{"formula": "tetragonal Ni₁₂AlSi₃", "sg": "P4/mmm", "xc": "mBEEF", "computed band gap [eV]": 0.00}
{"formula": "monoclinic SnCd₅S₃TeSe₂", "sg": "Cm", "xc": "HSE", "computed band gap [eV]": 0.00}